Calculated properties

| Compound | Space group | Case | Method | Remark | Result | experimental value |
|---|---|---|---|---|---|---|
| zinc-blende cadmium selenide | F-43m, no. 216 | uniaxial [001] strain of -2.4% | LDA | - | hole eff. mass (directional harmonic avg.) 0.127 mₑ; elastic strain energy 1.236 meV per atom; uniaxial stress (+ tensile, − compressive) -0.570 GPa | unstrained CdSe (P63mc): hole mass = 0.6 m_e (density-of-states) |
| 2H-tin disulfide | P-3m1, no. 164 | -1% equibiaxial strain in (0001) | PBE+D3 | - | hole eff. mass (directional harmonic avg.) 0.595 mₑ; elastic strain energy 2.186 meV per atom; half-trace of the in-plane stress tensor (compression negative) -1.520 GPa | - |
| alpha-beryllium sulfate | - | - | PBEsol | doubtful | hole eff. mass (directional harmonic avg.) 4.528 mₑ | - |
| B4 magnesium selenide | - | - | PBE | - | hole eff. mass (directional harmonic avg.) 0.504 mₑ | - |
| ScInAlN3 | P3m1, no. 156 | - | PBEsol | - | hole eff. mass (directional harmonic avg.) 0.696 mₑ; Hill-averaged shear modulus G_H 127.2 GPa; Young's modulus (Voigt–Reuss–Hill average) 318.3 GPa; stiffness matrix element C11 405.1 GPa; stiffness matrix element C12 134.3 GPa | - |
| Al2PSb | P-4m2, no. 115 | P = 2 GPa | SCAN | - | hole eff. mass (directional harmonic avg.) 0.258 mₑ | - |
| zinc-blende silicon carbide | - | +4.5% equibiaxial strain in (110), other strain components zero | PBEsol | - | hole eff. mass (directional harmonic avg.) 0.485 mₑ; elastic strain energy 68.90 meV per atom; half-trace of the in-plane stress tensor (compression negative) 21.89 GPa | unstrained SiC (3C, F-43m): hole mass = 0.45 m_e |
| BeZnS2 | P-4m2, no. 115 | uniaxial [100] strain of +0.5% | PBE | - | hole eff. mass (directional harmonic avg.) 0.451 mₑ; elastic strain energy 0.146 meV per atom; uniaxial stress (+ tensile, − compressive) 0.596 GPa | - |
| HfSiC2 | R3m, no. 160 | - | PBE | doubtful | hole eff. mass (directional harmonic avg.) 1.269 mₑ | - |
| CaC2-type barium peroxide | - | P = 7.5 GPa | LDA | - | hole eff. mass (directional harmonic avg.) 2.811 mₑ | - |
| cesium auride | Pm-3m, no. 221 | - | LDA | - | hole eff. mass (directional harmonic avg.) 0.143 mₑ | - |
| magnesium oxide | - | -2.4% equibiaxial strain in (111) | WC | - | hole eff. mass (directional harmonic avg.) 0.855 mₑ; elastic strain energy 13.89 meV per atom; half-trace of the in-plane stress tensor (compression negative) -10.32 GPa | - |
| zinc silicon nitride | R3m, no. 160 | +1.5% equibiaxial strain in (0001) | vdW-DF | - | hole eff. mass (directional harmonic avg.) 0.502 mₑ; elastic strain energy 5.051 meV per atom; half-trace of the in-plane stress tensor (compression negative) 4.759 GPa | - |
| ScInN2 | R3m, no. 160 | - | LDA | - | hole eff. mass (directional harmonic avg.) 0.923 mₑ | - |
| InAlO3 | R3m, no. 160 | +2.4% equibiaxial strain in (0001) | PBEsol | doubtful | hole eff. mass (directional harmonic avg.) 1.634 mₑ | - |
| Mg2HgSSe2 | I-4m2, no. 119 | - | r2SCAN | - | hole eff. mass (directional harmonic avg.) 0.439 mₑ | - |
| Al6P5N | P31m | - | optB88-vdW | - | hole eff. mass (directional harmonic avg.) 0.447 mₑ | - |
| SrSn3Te4 | Pm-3m | - | r2SCAN | - | hole eff. mass (directional harmonic avg.) 0.050 mₑ | - |
| lithium iodide | Fm-3m, no. 225 | +1.5% equibiaxial strain in (001) | PBE | - | hole eff. mass (directional harmonic avg.) 0.673 mₑ | - |
| B2PSb | P-4m2, no. 115 | P = 2 GPa | PBEsol | - | hole eff. mass (directional harmonic avg.) 0.238 mₑ | - |
| indium phosphide | - | uniaxial [001] strain of +3% | PBEsol | - | hole eff. mass (directional harmonic avg.) 0.093 mₑ; Hill-averaged shear modulus G_H 32.03 GPa; Young's modulus (Voigt–Reuss–Hill average) 82.38 GPa; elastic strain energy 4.056 meV per atom; uniaxial stress (+ tensile, − compressive) 1.800 GPa | unstrained InP (F-43m): shear modulus = 34 GPa, Young's modulus = 86 GPa; unstrained InP (sphalerite, F-43m): hole mass = 0.4 m_e |
| B2AsSb | R3m, no. 160 | uniaxial [0001] strain of +3% | r2SCAN | - | hole eff. mass (directional harmonic avg.) 0.217 mₑ; elastic strain energy 12.11 meV per atom; uniaxial stress (+ tensile, − compressive) 7.995 GPa | - |
| quicklime | - | P = 8 GPa | PBEsol | - | hole eff. mass (directional harmonic avg.) 0.804 mₑ; Hill-averaged shear modulus G_H 91.56 GPa; Young's modulus (Voigt–Reuss–Hill average) 228.2 GPa; stiffness matrix element C11 306.1 GPa; stiffness matrix element C12 71.73 GPa | CaO (Fm-3m) at ambient pressure: shear modulus = 76.1 GPa (polycrystal, 298 K), Young's modulus = 181 GPa (polycrystal, 273 K), C11 = 226 GPa; CaO (NaCl type, Fm-3m) at ambient pressure: C12 = 59 GPa (single crystal, 298 K, adiabatic) |
| YInN2 | R-3m, no. 166 | - | PBEsol | - | hole eff. mass (directional harmonic avg.) 0.422 mₑ; Hill-averaged shear modulus G_H 99.10 GPa; Young's modulus (Voigt–Reuss–Hill average) 249.3 GPa; stiffness matrix element C11 324.2 GPa; stiffness matrix element C12 104.7 GPa | - |